MgVI4 (#166) (uniaxial [11-20] strain of +3.6%) was studied in PET-OMat-S+D3(BJ) (machine-learned potential) (remark: without LO-TO splitting), where its highest zone-center phonon equals 280 cm⁻¹.
Zr2NbTe2 (#139) was studied in PBEsol+DMFT, where its largest lasting moment of a d shell in the paramagnet equals 0.158 μB, its largest instantaneous moment of a d shell equals 1.755 μB and its mass enhancement of the quasiparticles equals 1.071.
Cd3Hg2Se5 (R3m) was studied in PBEsol+D3, where its volume equals 27.9 Å³ per atom.
Within r²SCAN, VWTiRu (#216) is found to have a density of 10.97 g/cm³, a mean distance to the nearest neighbour of 2.662 Å, a lattice constant a of 6.148 Å and a mean distance from the Ti site to its 8 nearest neighbours of 2.662 Å.